Computed values

Q: What does r2SCAN+rVV10 give for the TiCl4/CoSi2(111) adsorption system, bare substrate with Si-Co-Si trilayer termination (molecular adsorbate, areal density 0.91 nm⁻²) (remark: at best metastable, as a reacted form is lower in r2SCAN+rVV10)?
A: The surface deformation energy is 0.25 eV, the adsorbate contribution to the deformation energy is 2.69 eV, the adsorbate-slab interaction energy, excluding deformation energies is -4.11 eV, the nonlocal correlation contribution to the adsorption energy (dispersion) is -0.58 eV, the ΔZPE_ads is 0.01 eV and the maximum adsorbate vibrational wavenumber (harmonic approximation) is 447 cm⁻¹.

Q: What does LAK ΔSCF on r2SCAN geometries give for an O atom (neighbours Ga at 1.82 Å (which has 4 O), In at 2.11 Å (6 O), In at 2.14 Å (5 O); 3.94 Å from the defect) at interstitial H (charge -1; as H on metal; nearest metals In at 1.8 Å, Ga at 2.3 Å, Ga at 2.9 Å, In at 3.0 Å and Ga at 3.2 Å) in amorphous In-Ga oxide (In:Ga = 1:1) (remark: not checked against measurements; a learned potential made the glass; usually not the lowest form at this charge; without the cell's charged background, about 0.2 eV higher per unit of positive charge)?
A: The O 1s chemical shift in binding energy, referenced to the average of all O sites in the defect-free film is -0.30 eV.

Q: What does transition-state theory on optB88-vdW//r2SCAN+rVV10 give for MoO2Cl2 adsorbed on a full inhibitor layer of acetylacetone (enol) (bound by Hacac → C5H7O2* + ½ H2; 2.4 per nm²), less one molecule per cell, on pristine Pt(111) (A = 1.67 nm² per cell) (remark: not checked against measurements; with estimated vibrations)?
A: The Arrhenius Ea for molecular desorption at 400 °C is 1.52 eV, the log10 of the first-order rate constant for molecular desorption in s⁻¹ at 250 °C is 2.7, the log10 of the first-order rate constant for molecular desorption in s⁻¹ at 400 °C is 6.0 and the log10 of the first-order rate constant for molecular desorption in s⁻¹ at 550 °C is 8.0.

Task: estimate the ωB97M-V//ωB97X-D3(BJ) result for the gas-phase dissociation SeCl⁺ → Se⁺ + Cl (remark: not checked against measurements).
Answer: dissociation energy at 0 K 3.10 eV

Task: estimate the HSE06 on r2SCAN geometries result for an O atom (bonded to 2 Ga and 1 Zn; 2.86 Å from the defect) at an O vacancy (charge +2; the missing O was bonded to 1 Ga and 3 Zn; nearest metals Ga at 2.1 Å, Zn at 2.2 Å, Zn at 2.4 Å, Zn at 3.1 Å and Zn at 3.1 Å) in amorphous gallium-zinc oxide (1:2 Ga:Zn) (remark: such values missed their lab check; a learned potential made the glass).
Answer: C_Q(¹⁷O) 5.79 MHz

Q: What does DFT-HSE06 give for O vacancy near the amorphous HfO2/amorphous In3GaZn2O8 interface (d_int = 0.1 Å (in a-HfO2, from interface #1)) (remark: one site in one model; shallow levels aren't counted; a lower structure may be missing)?
A: The only stable charge state within the gap of amorphous In3GaZn2O8 is 2 e.

Q: What does ωB97X-D3(BJ) give for gaseous Co(SiCl3)(CO)2 (name: dicarbonyl(trichlorosilyl)cobalt) (remark: a ground state's spin is unsure)?
A: The Hirshfeld spin population per carbonyl ligand (minimum value) is -0.01 and the highest Hirshfeld spin population on one carbonyl ligand is 0.03.

Task: estimate the B2GP-PLYP-D3(BJ)//ωB97X-D3(BJ) result for the gas-phase dissociative ionization e⁻ + SnBrI → SnBr + I⁺ + 2 e⁻ (remark: not checked against measurements).
Answer: Eth (thermochemical, 0 K) 13.01 eV

Task: estimate the vdW-DF2 result for Hf(NMe2)4 adsorbed on bare TiN(111), ending in Ti (coverage 0.68 per nm², intact) (remark: the same calculation in r2SCAN+rVV10 missed its lab check; at best metastable, as a reacted form is lower in r2SCAN+rVV10).
Answer: adsorption energy (negative if bound) -1.98 eV

Task: estimate the harmonic transition-state theory on optB88-vdW//rev-vdW-DF2 result for CH3CH(CH2)CH3* -> CH3CH(CH)CH3* + H* on γ-TiAl(110) with Al termination (remark: the same calculation in rev-vdW-DF2 missed its lab check on barriers).
Answer: log₁₀ of the forward rate constant kf (s⁻¹) at 200 °C 4.3, log₁₀ of the forward rate constant kf (s⁻¹) at 300 °C 5.7, log₁₀ of the forward rate constant kf (s⁻¹) at 400 °C 6.6 and 300 °C reverse rate constant per site at unit coverages, log10(k/s⁻¹) 2.1

Task: estimate the RPBE result for a Ru(Si) center in nickel monosilicide (NiSi) (Pnma) (remark: not checked against measurements).
Answer: defect formation energy relative to the lowest-energy Ru site at the Ni-rich limit where a native defect becomes spontaneous 1.32 eV, defect formation energy relative to the lowest-energy Ru site at the Si-rich limit where a native defect becomes spontaneous 5.07 eV and ΔEf relative to the most stable Ru site (midpoint chemical potentials) 3.19 eV

Task: estimate the LAK on r2SCAN geometries result for a Ga atom (bonded to 4 O; 3.73 Å from the defect) at interstitial H (charge -1; as a hydroxyl; nearest metals Ga at 2.2 Å, Ga at 2.4 Å, Zn at 2.4 Å, Zn at 2.6 Å and Zn at 2.7 Å) in amorphous gallium-zinc oxide (1:1 Ga:Zn) (remark: such values missed their lab check; a learned potential made the glass; metals trap two of the electrons, and in HSE06 such forms are almost never as stable as charge +1; includes a lasting rearrangement of the glass).
Answer: nuclear quadrupole coupling constant C_Q of ⁷¹Ga 20.1 MHz

Q: What does optB88-vdW//rev-vdW-DF2 give for scission of SiClF2* into SiF2* and Cl* on the (011) face of PtSi terminated by Si (axes b < a < c) (remark: the same calculation in rev-vdW-DF2 missed its lab check)?
A: The activation energy from the adsorbed reactant is 0.39 eV.

Task: estimate the r2SCAN+rVV10//rev-vdW-DF2 result for the reaction Zn(N(CH3)2)* → Zn* + N(CH3)2* on W(110) (remark: this method puts whole depositions too far uphill).
Answer: ΔEr (each adsorbed species calculated separately) -0.48 eV

Q: What does PBE0-D3(BJ) give for gaseous SrEt2?
A: The Sr-C bond length (central atom to ligand) is 2.482 angstrom, the intrinsic atomic orbital partial charge on the central strontium is 1.74 e and the q_Bader(Sr), central atom is 1.47 e.

Q: What does rev-vdW-DF2 with HSE06 band edges give for a Ni(i) center in tetragonal barium titanate (each chemical potential set to the energy per atom of the pure element) (remark: the perfect host is probably unstable at 0 K; a lower state may be missing; not checked against measurements)?
A: The E_form (EF at midgap) is 1.37 eV and the ground-state defect charge for EF − EV = Eg/2 is 2 e.

Q: What does rev-vdW-DF2//r2SCAN+rVV10 give for the reaction Hf(OiPr)4 → Hf(OiPr)3* + OiPr* (Hf(OiPr)4 = tetraisopropoxohafnium) on wz-CoO(0001) with 5.7 bridging OH nm⁻², as a model of the native oxide on cobalt (A = 1.40 nm² per cell) (remark: not checked against measurements; this method nearly closes the oxide's gap)?
A: The reaction energy to the adsorbed products, relative to the separated reactants is -2.09 eV.

Q: What does r2SCAN+rVV10//rev-vdW-DF2 give for the surface species SiI3N(C(CH3)(NCH3))(CH3) on Si-terminated NiSi2(111) (remark: the same calculation in rev-vdW-DF2 missed its lab check; a lower, chelated state may have been missed)?
A: The adsorption energy E_ads (negative = bound) is -0.74 eV and the formation energy referenced to gas-phase CH4, NH3, SiH4, HI and H2 is 1.60 eV.

Q: What does ωB97X-D3(BJ) give for gaseous Mo(CO)3(NH3)⁻ (doublet, anion of: amminetricarbonylmolybdenum)?
A: The energy of zero-point vibrations is 1.713 eV.

Task: estimate the r2SCAN on r2SCAN+rVV10 geometries result for a surface Co atom (bonded to 9 Co, and to 2 C and Mo of the adsorbate; 0.1 Å above the adsorbate-free surface's top heavy atom) beside reacted Mo(CO)6 (split into C5MoO5 (on Co) and CO (on Co)) on bare Co(0001) surface (adsorbate coverage of 1.19 per nm²) (remark: other products may be lower).
Answer: ground-state q_Bader(Co) 0.11 e, final-state partial charge on Co from Bader analysis, including the charge of the core hole 0.01 e, ground-state spin moment localized on Co 1.48 μ_B and site-resolved Co spin moment after core-hole creation 0.25 μ_B

Q: What does DFT-r2SCAN give for an O atom (bonded to 3 Ga; 2.26 Å from the defect) at an O vacancy holding two H (charge +2; as one H on metal and a hydroxyl; the missing O was bonded to 1 In and 2 Ga; nearest metals Ga at 2.0 Å, In at 2.0 Å, Ga at 2.5 Å, Zn at 3.5 Å and Ga at 3.5 Å) in amorphous 2:3:1 indium-gallium-zinc oxide (remark: such values missed their lab check; a learned potential made the glass)?
A: The C_Q(¹⁷O) is 5.41 MHz and the quadrupolar asymmetry parameter ηQ is 0.39.

Q: What does r2SCAN+rVV10 give for ferroelectric orthorhombic (Pca2_1) Hf0.5Zr0.5O2(111) sandwiched between short-circuited Cu(111) electrodes (6 cation planes thick, ordered alloy, fcc Cu strained to fit the film, abrupt single-domain model, polarization counted from cubic fluorite, at the interface that the polarization points toward) (remark: not checked against measurements; the electrode is strained by up to 5.7%)?
A: The interfacial Zr–Cu contact density (Zr in the film, Cu in the electrode) is 15.5 per nm², the shortest Zr(film)–Cu(electrode) distance is 2.99 angstrom and the ⟨d⟩ of Zr(film)–Cu(electrode) contacts is 3.20 angstrom.

Task: estimate the HSE06 ΔSCF on r2SCAN+rVV10 geometries result for a surface Al atom (bonded to 2 F and 3 O, and to N of the adsorbate; 0.8 Å below the adsorbate-free surface's top heavy atom; one of 2 alike) beside reacted NH (turned into FHN (with F from the slab, on Al)) on fluorinated α-Al2O3(0001) (15.3 bridging F/nm²) (adsorbate coverage of 0.73 per nm²) (remark: its lab check passed, but had no case like this; other products may be lower).
Answer: ΔBE(Al 2p3/2) vs. the substrate peak -0.16 eV

Q: What does rev-vdW-DF2 give for NH2NH_ads on molybdenum (110) (remark: this method missed its lab check)?
A: The formation energy ΔEf with respect to gaseous NH3 and H2 is -0.38 eV.

Q: What does r2SCAN+rVV10 give for the band of the antisymmetric Si-N stretch of NH bonded to two Si (mixed with the Si-O stretch of OH bonded to Si; 2 modes per cell) on a-Si2N2O with NH2, OH and NH surface densities of 1.7, 3.4 and 3.4 nm⁻² (in-plane cell area of 1.2 nm²) (remark: such values missed their lab check in r2SCAN+rVV10; one small patch, and a learned potential made the glass)?
A: The ν̃_harm of the band's lowest-wavenumber component is 903 cm⁻¹ and the position of the band's highest-lying mode in the harmonic approximation is 923 cm⁻¹.

Task: estimate the RPBE//rev-vdW-DF2 result for the surface reaction MoO2Cl2(a) → MoOCl2(a) + O(a) on the Si termination of tetragonal MoSi2(112) in the presence of 12.1 preadsorbed O atoms per nm² (in-plane cell area 1.24 nm²) (remark: this method puts whole depositions too far uphill; the surface itself rearranges; an adsorbed state may be short-lived; it may split as it lands; the layer rearranges into a higher form than its reference, and a lower one may exist; the layer has a lower arrangement that the search missed; may include a further rebuilding of the surface).
Answer: ΔEr (each adsorbed species calculated separately) 1.93 eV

Task: estimate the optB88-vdW//rev-vdW-DF2 result for NHNH_ad → 2 NH_ad on Cu(111) (remark: the same calculation in rev-vdW-DF2 missed its lab check).
Answer: activation energy from the adsorbed reactant 0.69 eV and ETS relative to the gas-phase reactant -0.22 eV

Q: What does DFT-r2SCAN give for iridium (Ir) (Fm-3m) (shear plane (111), shear direction [11-2], constant isotropic confining pressure 4 GPa, all other stresses relaxed, stress and strain zeroed after pressurization) (remark: not checked against measurements; in r2SCAN an instability sets in before the peak)?
A: The ideal shear strength (ISS) taken as the first peak in true stress is 20.8 GPa and the engineering shear strain γ at the ideal shear strength is 15.1 %.

Task: estimate the r2SCAN+rVV10//rev-vdW-DF2 result for SiCl4 on Si-terminated C54-TiSi2(111) (remark: the same calculation in rev-vdW-DF2 missed its lab check).
Answer: adsorption energy E_ads (negative = bound) -0.39 eV and energy of formation from HCl(g), SiH4(g) and H2(g) -3.71 eV

Q: What does PBEsol ΔSCF on r2SCAN geometries give for a vacancy of La next to a vacancy of O in rhombohedral LaAlO3 (R-3c) (charge -1, atom: Al with 5 O at 1.78 to 1.88 Å, 2.1 Å from the defect) (remark: such values missed their lab check, which had only other elements)?
A: The Al 2p core-level binding energy shift from the defect-free crystal is 0.03 eV.

Q: What does DD-RSH-CAM give for Ru on Al's site in zinc-blende AlP (F-43m)?
A: The emission FWHM at 300 K for electron capture in charge state +1 is 0.30 eV.

Q: What does rev-vdW-DF2 with HSE06 band edges give for a N(Se) center in wurtzite cadmium selenide (each chemical potential set to the energy per atom of the pure element) (remark: not checked against measurements)?
A: The E_form (EF at midgap) is 3.08 eV and the ground-state defect charge for EF − EV = Eg/2 is -1 e.